First-principles data

O2 Si1 (P6_322) was studied in TASK, where its energy at which optical absorption first reaches 10 per micrometre equals 10.84 eV, its reflectance R at λ = 589 nm equals 2.381 %, its index of refraction n for 589 nm light equals 1.365, its optical constant k at λ = 589 nm equals 0.000, its index of refraction n for 193 nm light equals 1.420 and its optical constant k at λ = 193 nm equals 0.000. When O2 Si1 (quartz, P3121) is measured, the refractive index is 1.55 (rounded).